| Formula | Symmetry | Method | Density ρ [g cm⁻³] | E_compound − E_competing phases [meV/atom] | Atomization energy per atom [eV/atom] |
|---|---|---|---|---|---|
| Al2SnTe4 | I4, #79 | DFT (r2SCAN) | 4.87 | 44 | 3.23 |
| In3GaS4 | Pm | DFT (r2SCAN) | 4.69 | 35 | 3.42 |